Calculated properties

| formula | system | theory | remark | transition level above valence band (+4/+3) [eV] | transition level below conduction band (+4/+3) [eV] |
|---|---|---|---|---|---|
| B1 MgO | Re_Mg, spin state with total moment 1 μB for defect charge +4 and 2 μB for defect charge +3 | HSE06 | an unsure charge correction | 0.32 | 6.22 |